Calculated properties

SbBPAs (space group R3m) by PBEsol -> mean atomic volume 20.3 Å³ per atom